Calculations on a freestanding Hf0.5Zr0.5O2 membrane with (010) faces and 6 cation layers, derived from the monoclinic P21/c polymorph (Hf and Zr in alternate planes, with 2 × (O replaced by NH) on each face per 27 Å² cell) with HSE06 on r2SCAN+rVV10 geometries (remark: not checked against measurements; sensitive to the arrangement of H) yield a magnitude of the vacuum potential step across the slab of 0.01 eV and an IE shift vs. bare film (from bulk Ev, avg. of both faces) of -2.43 eV.